Calculated properties

compound, space group, case, method, remark, result
tetragonal GeSi3, P-4m2, "Ag_Si, ordered alloy, Wyckoff 2g, site coordination 2 Si + 2 Ge, d_avg = 2.38 Å", DD-RSH-CAM, less sure for a partly filled d or f shell; this method missed its lab check, (+/0) level relative to the valence band maximum 0.25 eV; donor ionization energy (+/0) 0.65 eV; acceptor ionization energy (0/-) 0.58 eV; (0/-) level's depth below the conduction band minimum 0.32 eV
gas-phase dissociation P(OEt)2 → P(OEt) + OEt, -, -, B2GP-PLYP-D3(BJ)//ωB97X-D3(BJ), not checked against measurements; a structure keeps a stray imaginary mode, dissociation energy at 0 K 3.54 eV